Calculated properties

PET-OMat-S (machine-learned potential) gives Y3Ru2Zn4 (C2/m) (+3% biaxial strain in the (001) plane, other dimensions held) a strain-induced change in total energy of 19.08 meV atom⁻¹ and a mean in-plane stress σ$_∥$ (positive = tensile) of 4.787 GPa.
GGA-PBEsol predicts that LiNbO3-type zinc metatitanate (strained +0.75% in shear between [0001] and [1$\bar{1}$00]) has a strain-induced change in total energy of 0.119 meV atom⁻¹ and a shear component of the stress tensor of 0.501 GPa.